Calculated properties

BaSrCa2I8 in Immm | HSE12+SOC (remark: doubtful: it includes the strain energy of another functional's geometry) | mixing energy relative to SrCaI4 and BaCaI4 in the Cmmm structure: 1.536 meV per atom